We ran DFT-r2SCAN on an isolated [2-1-10] wire in vacuum, 1.08 nm in diameter, of Ni2Al3 (#164) (27 atoms per unit cell, composition Al16Ni11) (remark: not checked against measurements) and found that its excess energy with respect to bulk at 0 K with metallic nickel as the reference for surplus atoms is 0.671 eV per atom and its excess energy per unit nominal surface area at 0 K with metallic nickel as the reference for surplus atoms is 2.14 J/m^2.